Simulation summary

## β-Si3N4(10-10) surface with 4.5 NH2 groups and 4.5 NH groups per nm², etch step (*N)Si(OH)3 + H2O(g) + H2O(g) → *NH + H2O(g) + Si(OH)4(g) (H2O breaking the last Si-N back bond, with a second H2O as the proton's relay; once the site has reacted with 2 H2O; the site also has a dative bond to *NH2), simulation box with 1.32 nm² in-plane area
RPBE//r²SCAN+rVV10 results
remark: not checked against measurements
co-adsorption energy of the two reactant molecules (negative if bound): -0.44 eV
E(separated products) − E(separated reactants): -1.08 eV
reaction energy from separated reactants to adsorbed products: -1.54 eV
desorption energy E_des of both gas-phase products: 0.45 eV

## amorphous SiO2 functionalized with Si-CH3 at 4.1 groups per nm², etch step (*O)2Si(CH3)2 + HF(g) + NH3(g) → (*O)2SiF(CH3) + CH4(g) + NH3(g) (HF replacing CH3, with NH3 as the proton's relay), 1.45 nm² slab cell, reaction at the Si with starting bonds of 1.64 and 1.65 Å to O and 1.84 and 1.85 Å to C, of which the 1.84 Å one is cleaved
HSE06-D3(BJ)//r²SCAN+rVV10 with a CCSD(T) cluster correction results
remark: not checked against measurements; one patch of a glass that a learned potential made; one site of one small amorphous model
co-adsorption energy of the two reactant molecules (negative if bound): -1.09 eV

## (2×1)-reconstructed Si(100) surface with each dimer atom capped by a single H, etch step (*Si)2(*SiH)SiF + HF(g) + H2O(g) → (*Si)2SiF2 + *SiH2 + H2O(g) (HF breaking the Si-Si dimer bond, with H2O as the proton's relay; doped with P; P in place of a subsurface Si, two bonds from the site), simulation box with 1.18 nm² in-plane area
r²SCAN+rVV10 results
remark: not checked against measurements; a state is metallic, and so sensitive to the k-mesh
co-adsorption energy of the two reactant molecules (negative if bound): -0.94 eV